Compound	Symmetry	Method	Remark	ΔE_mix vs. Cmcm HfBi₃ and Cmcm HfSb₃ [meV atom⁻¹]
Hf₂Bi₃Sb₃	Cm	OFR2	doubtful: it includes the strain energy of another functional's geometry	6.224